TiO2-II (Pbcn, no. 60), -1% uniaxial strain along [001]; LDA; energy relative to the unstrained cell 0.918 meV/atom; uniaxial stress, positive in tension -2.695 GPa
O6 Pb2 Ti1 Zr1 (Pmm2, no. 25), +2% biaxial strain in the (010) plane, other dimensions held; PBE; energy relative to the unstrained cell 5.511 meV/atom; mean in-plane stress, positive in tension 3.174 GPa
γ-Si3N4 (Fd-3m), -1.2% biaxial strain in the (001) plane; PBEsol; energy relative to the unstrained cell 4.647 meV/atom; mean in-plane stress, positive in tension -7.451 GPa
As3 La1 Sb2 (P-6m2, no. 187), +1.5% biaxial strain in the (10-10) plane; r²SCAN; energy relative to the unstrained cell 4.016 meV/atom; mean in-plane stress, positive in tension 1.683 GPa
Cd1 Mg2 O4 Zn1 (P3m1, no. 156), +6.75% shear strain between [1-100] and [0001]; PBEsol; energy relative to the unstrained cell 5.720 meV/atom; shear stress 2.131 GPa
N4 Nb1 Sc2 Ta1 (P3m1, no. 156), +2.4% biaxial strain in the (11-20) plane; PET-OMat-S (machine-learned potential); energy relative to the unstrained cell 19.56 meV/atom; mean in-plane stress, positive in tension 11.55 GPa
Ag1 Mo2 Pt1 (Pmm2, no. 25), -3.6% uniaxial strain along [010]; PET-OMat-S (machine-learned potential); energy relative to the unstrained cell 20.09 meV/atom; uniaxial stress, positive in tension -11.38 GPa
ordered W0.5Mo0.5 (Cmme, no. 67), -0.8% biaxial strain in the (001) plane; EAM (force field); energy relative to the unstrained cell 3.323 meV/atom; mean in-plane stress, positive in tension -4.263 GPa
Rb2GeSe3 (C2/m), -1.5% biaxial strain in the (001) plane; PET-OMat-S (machine-learned potential); energy relative to the unstrained cell 1.246 meV/atom; mean in-plane stress, positive in tension -0.369 GPa
zinc-blende InP (F-43m), -1% uniaxial strain along [110]; PBEsol; energy relative to the unstrained cell 0.719 meV/atom; uniaxial stress, positive in tension -0.893 GPa
In1 Te1, free-standing 2D crystal, +0.5% uniaxial strain in its plane, at right angles to a shortest lattice vector; AM05; energy relative to the unstrained cell 0.146 meV/atom; uniaxial stress, positive in tension 0.217 N/m
Al2 N1 P1 (R3m, no. 160), +1% uniaxial strain along [1-100], other dimensions held; PET-OMAD-S (machine-learned potential); energy relative to the unstrained cell 0.936 meV/atom; uniaxial stress, positive in tension 1.887 GPa
Pb4 Se5 Sn1 (I4/mmm, no. 139), -0.8% biaxial strain in the (001) plane; PBEsol; energy relative to the unstrained cell 1.736 meV/atom; mean in-plane stress, positive in tension -1.225 GPa
Al3 As3 Ga2 P2 (Cm, no. 8), +1.2% biaxial strain in the (001) plane; PET-OMat-S (machine-learned potential); energy relative to the unstrained cell 2.366 meV/atom; mean in-plane stress, positive in tension 1.405 GPa
Ba2 O6 Ti1 Zr1 (P4/mmm, no. 123), +2% biaxial strain in the (110) plane; PET-OMat-S+D3(BJ) (machine-learned potential); energy relative to the unstrained cell 10.93 meV/atom; mean in-plane stress, positive in tension 6.064 GPa
ordered Mo0.25W0.75S2 (R3m, no. 160), -0.75% biaxial strain in the (0001) plane; PBE+D3(BJ); energy relative to the unstrained cell 1.963 meV/atom; mean in-plane stress, positive in tension -2.287 GPa
B2 N1 P1 (R3m, no. 160), +2.4% uniaxial strain along [0001]; GFN1-xTB (tight binding); energy relative to the unstrained cell 8.435 meV/atom; uniaxial stress, positive in tension 12.40 GPa
B2 Ba1 O6 Zr1 (R-3, no. 148), -1% biaxial strain in the (0001) plane; PBEsol; energy relative to the unstrained cell 1.635 meV/atom; mean in-plane stress, positive in tension -1.965 GPa
Eu1 Mn1 O2 (R-3m, no. 166), +2% biaxial strain in the (0001) plane, other dimensions held; MACE-MPA-0 (machine-learned potential) (remark: not the ground state); energy relative to the unstrained cell 8.524 meV/atom; mean in-plane stress, positive in tension 4.623 GPa
rock-salt SiC (Fm-3m), +3.6% uniaxial strain along [111]; PBE (remark: doubtful); energy relative to the unstrained cell 21.12 meV/atom
ordered Sn0.5Ge0.5 (R-3m, no. 166), -4.5% biaxial strain in the (11-20) plane; GFN1-xTB (tight binding); energy relative to the unstrained cell 20.07 meV/atom; mean in-plane stress, positive in tension -2.242 GPa
Co1 P1 W1 (Pnma, no. 62), -1.5% biaxial strain in the (001) plane; CHGNet 0.3.0 (machine-learned potential) (remark: doubtful: it relaxed to a cell whose proportions differ from the given one's by over 8%); energy relative to the unstrained cell 2.043 meV/atom; mean in-plane stress, positive in tension -1.750 GPa
ScAlIn2N4 (P2/m), +2% biaxial strain in the (001) plane; PBE; energy relative to the unstrained cell 11.15 meV/atom; mean in-plane stress, positive in tension 7.441 GPa
PbSnSSe (P4/mmm), +1% uniaxial strain along [110]; PET-OMat-S (machine-learned potential); energy relative to the unstrained cell 0.910 meV/atom; uniaxial stress, positive in tension 1.059 GPa
C1 N2 Ti3 (P-3m1, no. 164), +1.5% biaxial strain in the (0001) plane, other dimensions held; CHGNet 0.3.0 (machine-learned potential); energy relative to the unstrained cell 8.671 meV/atom; mean in-plane stress, positive in tension 8.873 GPa
β-Sn (I41/amd), -2.4% uniaxial strain along [110]; GFN1-xTB (tight binding); energy relative to the unstrained cell 3.097 meV/atom; uniaxial stress, positive in tension -1.806 GPa
Al1 Ga2 N3 (Cmc21, no. 36), +3.6% uniaxial strain along [010]; PET-OMat-S+D3(BJ) (machine-learned potential); energy relative to the unstrained cell 13.28 meV/atom; uniaxial stress, positive in tension 10.63 GPa
Cs2 Ge1 I6 Sn1 (P4/m, no. 83), -2% uniaxial strain along [001]; LAK (remark: doubtful: it includes the strain energy of another functional's geometry); energy relative to the unstrained cell 4.315 meV/atom
ordered Na0.5Li2.5P (P3m1, no. 156), +1% biaxial strain in the (0001) plane; PET-OMAD-S (machine-learned potential); energy relative to the unstrained cell 0.890 meV/atom; mean in-plane stress, positive in tension 0.900 GPa
Al4 In2 N1 P5 (Cm, no. 8), +1.5% uniaxial strain along [100], other dimensions held; PET-OMat-S (machine-learned potential); energy relative to the unstrained cell 2.076 meV/atom; uniaxial stress, positive in tension 2.158 GPa
ordered AlTe0.5Se0.5 (P-6m2, no. 187), +1.5% shear strain between [11-20] and [0001]; LDA (remark: doubtful: it includes the strain energy of another functional's geometry); energy relative to the unstrained cell 0.143 meV/atom
As1 Ga3 P2 (P-4m2, no. 115), +2.25% uniaxial strain along [100], other dimensions held; GFN1-xTB (tight binding); energy relative to the unstrained cell 4.093 meV/atom; uniaxial stress, positive in tension 2.479 GPa